| compound | symmetry | method | result |
|---|---|---|---|
| MgTa2Ru5B2 | P4/mbm | r2SCAN | states at Fermi level with spin-orbit coupling 0.51 per eV per atom; cohesive energy with spin-orbit coupling 6.42 eV/atom |
| AgSb₂Te₄ | R-3m | r2SCAN+rVV10 | states at Fermi level with spin-orbit coupling 0.43 per eV per atom |
| Ag5Au3 | I-4m2 | r2SCAN | states at Fermi level with spin-orbit coupling 0.25 per eV per atom |
| V3Au2 | I4/mmm | r2SCAN | states at Fermi level with spin-orbit coupling 0.68 per eV per atom |
| Cr₂MoPt₈ | C2/m | r2SCAN | states at Fermi level with spin-orbit coupling 0.83 per eV per atom |
| BiGaIn₄ | Immm | r2SCAN | states at Fermi level with spin-orbit coupling 0.46 per eV per atom |
| Ga₃PtZr₂ | Fmmm | r2SCAN | states at Fermi level with spin-orbit coupling 0.37 per eV per atom |
| Ca2Ag9Sn | R-3m | r2SCAN | states at Fermi level with spin-orbit coupling 0.31 per eV per atom |
| Bi₂MgPt₂Ti | I-42d | r2SCAN | states at Fermi level with spin-orbit coupling 0.04 per eV per atom |
| B₄RuW | P-6m2 | r2SCAN | states at Fermi level with spin-orbit coupling 0.33 per eV per atom; cohesive energy with spin-orbit coupling 6.72 eV/atom |
| BiLa₁₂Ni₆ | Im-3 | r2SCAN | states at Fermi level with spin-orbit coupling 1.18 per eV per atom |
| BiGaHf₄ | I422 | r2SCAN | states at Fermi level with spin-orbit coupling 0.33 per eV per atom |
| Au₅Ba₂Sn₃ | Ibam | r2SCAN | states at Fermi level with spin-orbit coupling 0.44 per eV per atom |
| FeIrNbNi | Pmmm | r2SCAN | states at Fermi level with spin-orbit coupling 0.40 per eV per atom; cohesive energy with spin-orbit coupling 5.79 eV/atom |
| Al₃Ni₂Th | P6/mmm | r2SCAN | states at Fermi level with spin-orbit coupling 0.42 per eV per atom |
| AsSb₃Zr₅ | P6₃/mcm | r2SCAN | states at Fermi level with spin-orbit coupling 0.64 per eV per atom |